Calculated properties

When a (001)-oriented beta-BaV2(P2O7)2 surface (terminated by O over PO) is calculated with r²SCAN+U, the γ_surf is 0.74 J/m^2.